| Compound | Space group | Case | Theory | Remark | Result |
|---|---|---|---|---|---|
| MgO | Fm-3m | interstitial P, charge +3 | r2SCAN + T-matrix | not checked against measurements; the defect's scattering is probably a little low; a charged defect's resonance can depend on the cell's size | lowest phonon resonance frequency (sharp or broad resonance) in the scattering phase shifts 5.0 THz |
| OsAl | Pm-3m | free-standing 3.03 nm thick (111) film, 35 atomic layers, both faces Al-terminated, 300 K, current along [10-1], by projection on atomic spheres | r2SCAN | - | ballistic conductance projected onto layer 13 from the top (Al), normalised to the total 0.1 %; ballistic conductance projected onto layer 14 from the top (Os), normalised to the total 5.7 %; ballistic conductance projected onto layer 15 from the top (Al), normalised to the total 0.1 %; ballistic conductance projected onto layer 16 from the top (Os), normalised to the total 5.7 %; ballistic conductance projected onto layer 17 from the top (Al), normalised to the total 0.1 %; ballistic conductance projected onto layer 18 from the top (Os), normalised to the total 5.8 % |
| aqueous [Ga(C7H6N2)(OH)(H2O)4]²⁺ | - | octahedral, singlet, ligand bound by 1 ring N, protonated at ring N; ligand, in any protonation state: benzimidazole | B3LYP-D4/C-PCM with no outer waters | - | r(O–H) for the most positive H 0.973 angstrom; zero-point energy correction 616.0 kJ/mol; number of atoms coordinated to Ga 6 |
| α-quartz SiO₂ | No. 154 | hafnium–hafnium defect pair (Hf_Si–Hf_Si), charge -1, spin 1/2, about C1 symmetry, nucleus: Si with 4 O at 1.58 to 1.63 Å, 5.15 Å from the atom with the most spin | DD-PBE0 on HSE06 geometries | the isotropic part lacks core polarization | Fermi-contact hyperfine coupling a for silicon-29 -9.49 MHz; ²⁹Si anisotropic hyperfine parameter b (with A∥ = a + 2b) -0.77 MHz |
| Mg/Ta co-substituted Hf₀.₅Zr₀.₅O₂ (monoclinic, P21/c) with cation fractions of 3.12% and 6.25%, respectively | - | zero pressure, one Zr₁₅Hf₁₄Ta₂MgO₆₄ SQS | r2SCAN+rVV10 | - | average clamped static dielectric constant 19.0; smallest eigenvalue of the static εr tensor at zero strain change 15.4; ε2^S (static, ε1^S ≤ ε2^S ≤ ε3^S, principal values) 19.8; highest principal static k value at fixed strain 21.6 |
| h-BN | No. 194 | vacancy–silicon defect pair (v_B–Si_B), at the measured lattice, charge -3, spin 1/2, about C1 symmetry, nucleus: N with 2 B at 1.43 Å and 1 Si at 1.80 Å, 1.8 Å from the atom with the most spin | HSE06 | - | ¹⁴N principal hyperfine coupling constant (smallest in magnitude) 19.2 MHz; ¹⁴N principal hyperfine coupling constant (middle by magnitude) 19.3 MHz; largest-magnitude principal component of the nitrogen-14 hyperfine interaction 26.6 MHz; core-polarization contribution to the ¹⁴N isotropic hyperfine coupling constant -1.79 MHz |
| zinc-blende AlSb | - | lithium substitutional on aluminum (Li_Al) | HSE06 | spin-orbit coupling matters here, and is left out; may be too deep; a less sure level | ε(-1/-2) − Ev 0.59 eV; Ec − ε(-1/-2) 1.17 eV |
| monoclinic ZrO₂ | No. 14 | scandium–carbon defect pair (Sc_Zr–C_O), lowest-energy structure taken separately for each charge | HSE06 | the pair may not be bound; not checked against measurements | lowest principal value of the defect elastic dipole, q = -3, Fermi energy at the valence-band maximum (expansion positive) 3.2 eV; intermediate principal value of the force dipole tensor (elastic dipole, positive for dilation of the crystal) in the -3 charge state, EF at the valence band top 7.5 eV; highest principal component of the elastic dipole tensor, P_max (charge state -3, Fermi level at the valence band maximum, positive for expansion of the host) 19.3 eV |
| reaction Co(tmeda)Cl2* → Co(CH3N(CH2)CH2CH2N(CH3)CH3)Cl2* + H* on Si-terminated CoSi2(111) precovered with 8.1 Cl per nm² | - | 1.49 nm² cell, tmeda: tetramethylethylenediamine | RPBE//rev-vdW-DF2 | the surface itself rearranges; the barrier may be far too high, as the path may not begin at the reactant's lowest pose | barrier height from the adsorbed reactant to the transition state 3.51 eV |
| protolysis of CpRh(C2H4)2 by HBr in the gas phase, giving Rh(C₂H₄)₂Br and cyclopentadiene | - | - | PBE0-D3(BJ)//ωB97X-D3(BJ) | the same calculation in ωB97M-V missed its lab check on activation energies; the saddle lies below the separated products | activation enthalpy ΔH‡ at 298 K for the singlet pathway from isolated reactants 67.9 kJ/mol |
| hydroxylated monoclinic HfO₂(001) surface (7.6 bridging OH/nm²) | - | surface Hf atom (bonded to 6 O, and to F of the adsorbate; 1.0 Å below the adsorbate-free surface's top heavy atom; Hf-O 2.00 to 2.36 Å, Hf-adsorbate F 1.97 Å) beside reacted NF3 (split into NO (with O from the slab, on O) and 3 × F (on Hf)), at a coverage of 0.95/nm² | r2SCAN on r2SCAN+rVV10 geometries | other products may be lower | ground-state Bader charge of Hf 2.67 e; q_Bader(Hf) with the core hole (hole charge included) 2.85 e |
| Si/Au(111) (single adatom) | - | - | r2SCAN+rVV10 | - | energy change on exchange with a top-layer atom 0.108 eV |